Q: What does r2SCAN+D3(BJ) give for BiSb3Te4S2 (Pm, no. 6)?
A: The average distance between Bi and its 6 nearest neighbours is 2.987 angstrom and the average distance between Sb and its 6 nearest neighbours is 2.953 angstrom.

Task: estimate the r2SCAN+D3(BJ) result for Bi3SbSe6 (Pm, no. 6).
Answer: average distance between Bi and its 6 nearest neighbours 2.957 angstrom and average distance between Sb and its 6 nearest neighbours 2.915 angstrom

Q: What does DFT-r2SCAN give for Sc6BiSbPS3 (C2, no. 5)?
A: The average distance between Bi and its 6 nearest neighbours is 2.896 angstrom and the average distance between Sb and its 6 nearest neighbours is 2.860 angstrom.